First-principles data

When the (010) face of CeCrS3 in Pnma, orthorhombic (5.6 Å thick film) is calculated with PBEsol, the work function Φ is 4.66 eV.
When the (100) face of Pd4Sn in Fdd2, orthorhombic (7.2 Å thick film) is calculated with HSE06 (remark: doubtful: the cells may differ in a second way, such as a distortion that only some of them made, so their differences needn't come from the stated change), the work function Φ is 4.83 eV.
We ran PBEsol on the (001) face of Al2BaPt in Cmcm, orthorhombic (14.6 Å thick film) and found that its work function Φ is 3.49 eV.
When a (001) film of Rh4Pd (about 14 Å thick ({110} on the underlying cubic axes), with Co for the outermost Rh) is calculated with HSE06 (remark: doubtful), the work function Φ is 4.38 eV.